DFT results

Q: What does PBEsol give for Mn$_2$CaP$_2$ (space group P-3m1, trigonal)?
A: The D(E) averaged from about 0.2 eV below to about 0.2 eV above E$_F$ is 0.665 states/eV per atom, the spin polarisation near the Fermi level is 13.77 % and the maximum local spin moment is 1.725 μ_B.

Task: estimate the LDA result for the (100) surface of RhAuPb4 (space group I422) (10.4 Å film).
Answer: D(E) averaged from about 0.2 eV below to about 0.2 eV above E$_F$ 0.553 states/eV per atom

Q: What does PBE give for a (100)-cut slab of AlGaLa (around 13 Å in thickness, indices relative to the ordered structure's axes, outermost Al exchanged for Sn)?
A: The D(E) averaged from about 0.2 eV below to about 0.2 eV above E$_F$ is 0.934 states/eV per atom.

Q: What does r²SCAN+rVV10 give for SnTiS$_4$ (space group P2/m, monoclinic)?
A: The D(E) averaged from about 0.2 eV below to about 0.2 eV above E$_F$ is 0.073 states/eV per atom.

Task: estimate the PBE+D3(BJ) result for SnZrS$_2$Se$_2$ (space group Pm, monoclinic).
Answer: D(E) averaged from about 0.2 eV below to about 0.2 eV above E$_F$ 0.164 states/eV per atom

Task: estimate the PBE result for a two-dimensional crystal of ReSTe (space group P6$_3$mc, hexagonal) (N = 2 layers).
Answer: D(E) averaged from about 0.2 eV below to about 0.2 eV above E$_F$ 0.802 states/eV per atom

Task: estimate the PBE result for the (11-20) facet of NbTaC$_2$ (space group R-3m, rhombohedral) (d$_{slab}$ = 7.8 Å).
Answer: D(E) averaged from about 0.2 eV below to about 0.2 eV above E$_F$ 0.465 states/eV per atom

Q: What does r²SCAN give for CuPt$_2$Co (space group Pmmm, orthorhombic)?
A: The D(E) averaged from about 0.2 eV below to about 0.2 eV above E$_F$ is 0.578 states/eV per atom, the mean Fermi velocity ⟨v$_F$⟩ is 5.069 10⁵ m/s, the spin polarisation near the Fermi level is -43.70 % and the maximum local spin moment is 2.213 μ_B.

Q: What does PBEsol give for the (001) facet of Ag (space group Fm-3m, cubic) (d$_{slab}$ = 4.1 Å)?
A: The D(E) averaged from about 0.2 eV below to about 0.2 eV above E$_F$ is 0.330 states/eV per atom.

Task: estimate the PBEsol result for BaSi$_2$ (space group P6/mmm, hexagonal).
Answer: D(E) averaged from about 0.2 eV below to about 0.2 eV above E$_F$ 0.573 states/eV per atom

Task: estimate the r²SCAN result for the (10-10) facet of AuScGe (space group P6$_3$mc, hexagonal) (d$_{slab}$ = 3.7 Å).
Answer: D(E) averaged from about 0.2 eV below to about 0.2 eV above E$_F$ 1.058 states/eV per atom

Q: What does PBE give for the (10-10) surface of TaSiC2 (space group P63mc) (13.9 Å film)?
A: The D(E) averaged from about 0.2 eV below to about 0.2 eV above E$_F$ is 0.318 states/eV per atom.

Q: What does PBE give for a (111)-cut slab of Cu (~8 Å thick, outermost Cu replaced by Pd)?
A: The D(E) averaged from about 0.2 eV below to about 0.2 eV above E$_F$ is 0.410 states/eV per atom.

Task: estimate the r²SCAN+rVV10 result for NbZr$_2$CN$_2$ (space group Imm2, orthorhombic).
Answer: D(E) averaged from about 0.2 eV below to about 0.2 eV above E$_F$ 0.314 states/eV per atom

Q: What does PBEsol give for a (111)-cut slab of NiSi$_2$ (~9 Å thick, outermost Si replaced by V)?
A: The D(E) averaged from about 0.2 eV below to about 0.2 eV above E$_F$ is 0.714 states/eV per atom, the spin polarisation near the Fermi level is 68.84 % and the maximum local spin moment is 1.141 μ_B.

Q: What does PBE give for the (100) facet of AlSb (space group I-4m2, tetragonal) (d$_{slab}$ = 21.7 Å)?
A: The D(E) averaged from about 0.2 eV below to about 0.2 eV above E$_F$ is 0.349 states/eV per atom.

Task: estimate the PBE+D3(BJ) result for a two-dimensional crystal of SnVS$_4$ (space group C2/m, monoclinic) (thickness 1 layer).
Answer: D(E) averaged from about 0.2 eV below to about 0.2 eV above E$_F$ 0.446 states/eV per atom, spin polarisation near the Fermi level 70.28 % and maximum local spin moment 0.825 μ_B

Q: What does r²SCAN+D3(BJ)-ATM give for a two-dimensional crystal of 1T-TiSe$_2$ (N = 5 layers)?
A: The D(E) averaged from about 0.2 eV below to about 0.2 eV above E$_F$ is 0.188 states/eV per atom.

Q: What does PBE give for HfCu$_2$P$_2$ (space group P-3m1, trigonal)?
A: The D(E) averaged from about 0.2 eV below to about 0.2 eV above E$_F$ is 0.124 states/eV per atom.

Q: What does rev-vdW-DF2 give for ZrHfSe$_2$Te$_2$ (space group P2/m, monoclinic)?
A: The D(E) averaged from about 0.2 eV below to about 0.2 eV above E$_F$ is 0.204 states/eV per atom.

Q: What does r²SCAN+rVV10 give for RuTiO$_4$ (space group Cmmm, orthorhombic)?
A: The D(E) averaged from about 0.2 eV below to about 0.2 eV above E$_F$ is 0.389 states/eV per atom, the spin polarisation near the Fermi level is -89.58 % and the maximum local spin moment is 1.140 μ_B.

Task: estimate the PBEsol result for Al$_3$Rh (space group P-6m2, hexagonal).
Answer: D(E) averaged from about 0.2 eV below to about 0.2 eV above E$_F$ 0.484 states/eV per atom

Q: What does PBE give for a two-dimensional crystal of Fe$_2$SSe (space group P4mm, tetragonal) (N = 2 layers) (remark: doubtful)?
A: The D(E) averaged from about 0.2 eV below to about 0.2 eV above E$_F$ is 0.625 states/eV per atom.

Q: What does PBE give for SnGe (space group Pmm2, orthorhombic)?
A: The D(E) averaged from about 0.2 eV below to about 0.2 eV above E$_F$ is 0.097 states/eV per atom.

Q: What does r²SCAN+SOC give for the (100) surface of TiWO4 (space group I-4m2) (3.9 Å film)?
A: The D(E) averaged from about 0.2 eV below to about 0.2 eV above E$_F$ is 0.351 states/eV per atom.

Task: estimate the LDA result for a (010)-cut slab of TiNi (~10 Å thick, outermost Ni replaced by Pt).
Answer: D(E) averaged from about 0.2 eV below to about 0.2 eV above E$_F$ 1.170 states/eV per atom

Task: estimate the LDA result for the (110) surface of NbO (space group Pm-3m) (9.9 Å film).
Answer: D(E) averaged from about 0.2 eV below to about 0.2 eV above E$_F$ 0.599 states/eV per atom

Task: estimate the rev-vdW-DF2 result for VHfTe$_4$ (space group P2/m, monoclinic).
Answer: D(E) averaged from about 0.2 eV below to about 0.2 eV above E$_F$ 0.548 states/eV per atom, spin polarisation near the Fermi level 62.67 % and maximum local spin moment 1.439 μ_B

Q: What does PBEsol give for the (100) surface of Pd3Ag (space group I4/mmm) (5.8 Å film)?
A: The D(E) averaged from about 0.2 eV below to about 0.2 eV above E$_F$ is 1.274 states/eV per atom.

Q: What does LDA give for the (100) facet of MnCaSi (space group P4/nmm, tetragonal) (d$_{slab}$ = 5.8 Å)?
A: The D(E) averaged from about 0.2 eV below to about 0.2 eV above E$_F$ is 0.904 states/eV per atom, the spin polarisation near the Fermi level is 8.46 % and the maximum local spin moment is 1.887 μ_B.

Q: What does PBEsol give for the (11-20) surface of CuAgInSn (space group P3m1) (8.5 Å film)?
A: The D(E) averaged from about 0.2 eV below to about 0.2 eV above E$_F$ is 0.339 states/eV per atom.

Q: What does PBE give for a (11-20)-cut slab of AgAu (~7 Å thick, outermost Ag replaced by Zn) (remark: doubtful)?
A: The D(E) averaged from about 0.2 eV below to about 0.2 eV above E$_F$ is 0.309 states/eV per atom.